Computed values

Within r2SCAN meta-GGA, an O atom (bonded to 2 In and 1 Zn; 2.92 Å from the defect) at interstitial H (charge +1; as a hydroxyl; nearest metals In at 2.7 Å, Zn at 2.8 Å, In at 2.8 Å, In at 3.1 Å and In at 3.1 Å) in amorphous InGaZnO$_4$ generated with a cooling rate of 270 K/ps (remark: such values missed their lab check; a learned potential made the glass; includes a lasting rearrangement of the glass) is found to have an oxygen-17 quadrupolar coupling C_Q of -5.09 MHz and an EFG tensor asymmetry of 0.67.